First-principles data

- monoclinic potassium manganese tin oxide KMnSn₃O₈ (space group Cm): r²SCAN+U main component Vzz of the EFG tensor at K 2.11 ×10²¹ V/m², asymmetry parameter η of the K EFG tensor 0.81, K NQCC (absolute value) 3.07 MHz, highest K NQR frequency 1.70 MHz, main component Vzz of the EFG tensor at Mn 7.55 ×10²¹ V/m², asymmetry parameter η of the Mn EFG tensor 0.03
- monoclinic Ca₃AsP (space group C2/c): r²SCAN+rVV10 convex hull distance ΔE_hull 107 meV/atom, atomization energy per atom 3.90 eV/atom, density 2.61 g/cm3
- rhombohedral rubidium yttrium hafnium sulfide Rb₃Y₃HfS₈ (space group R3̄m): r²SCAN+rVV10 main component Vzz of the EFG tensor at Rb -7.07 ×10²¹ V/m², asymmetry parameter η of the Rb EFG tensor 0.35, Rb NQCC (absolute value) 22.8 MHz, highest Rb NQR frequency 11.6 MHz, main component Vzz of the EFG tensor at Y 3.02 ×10²¹ V/m², asymmetry parameter η of the Y EFG tensor 0.20
- monoclinic silver titanium vanadium oxide AgTiVO₅ (space group C2/c): r²SCAN shifted to the HSE06 gap photon energy hν at the 1 per micron onset of direct absorption 3.08 eV, calculated offset of the absorption onset above the band gap 0.31 eV, photon energy hν at the 10 per micron onset of direct absorption 3.34 eV, absorption coefficient at 589 nm from direct transitions 0.00 per μm, theoretical maximum power conversion efficiency of a 0.5 μm thick solar cell from direct absorption 4.1 %